DFT results

- ordered ZrSb0.5P0.5(11-20) slab (P6_3/mmc), film thickness 7.6 Å: BEEF-vdW vacuum work function 4.23 eV